First-principles data

compound; space group; functional; DOS within ~0.2 eV of EF [states/eV per atom]
MgLaRu; P-62m; hybrid DFT (HSE06); 0.481